Within PET-OMAD-S (machine-learned potential), ordered Hf₀.₂₅Zr₀.₇₅C (Pm-3m) is found to have a v_t (polycrystal) of 4.169 km/s and a Debye characteristic temperature from elastic data of 591.3 K.